r²SCAN+rVV10 predicts that a surface Ru atom (bonded to 9 Ru, and to C of the adsorbate; 0.1 Å above the adsorbate-free surface's top heavy atom) beside reacted CoCp(CO)2 (split into C6H5CoO (on Ru) and CO (on Ru)) on bare Ru(0001) slab (surface coverage 0.99 nm⁻²) (remark: other products may be lower) has a min. Ru-Ru bond distance of 2.70 angstrom, a longest Ru–Ru bond length of 2.72 angstrom and a substrate–adsorbate bond distance d(Ru–C) of 1.86 angstrom.